VPO5 (vanadyl phosphate) (space group P4_2/mbc, #135), [001] axis strained uniaxially by -1% | r2SCAN+D3(BJ) | calculated Eg^dir 2.110 eV
Fe3Pt2Ni (space group C2/m) | HSE06 | magnetic moment 1.91 μB per atom
Cu3In2Bi (space group Amm2, #38), under 2.5 GPa pressure | r²SCAN | lattice parameter a 4.190 Å | cell length b 4.196 Å | cell parameter along the c axis 12.90 Å | calculated density 9.216 g/cm³ | nearest-neighbor distance averaged over all atoms 2.632 Å | minimum first-shell distance around Bi 2.842 Å
MgZrF6 (space group P4/mmm), P4/mmm order with 33% unlike pairs | r2SCAN+SOC (remark: doubtful: it includes the strain energy of another functional's geometry) | energy relative to the ordered Fm-3m structure 289.2 meV atom⁻¹